Computed values

hybrid DFT (HSE06) run on h-boron nitride (space group No. 194), C_N–V_N complex, at the measured lattice, charge +1, spin 1/2, about Cs symmetry, nucleus: B with 2 N at 1.43 to 1.44 Å and 1 C at 1.54 Å, 1.54 Å from the atom with the most spin (remark: in a test radical the isotropic part was over 25% off the all-electron value) finished: a_iso(¹¹B) = -18.3 MHz, axial part b of the boron-11 hyperfine tensor (where A∥ = a + 2b) = -1.72 MHz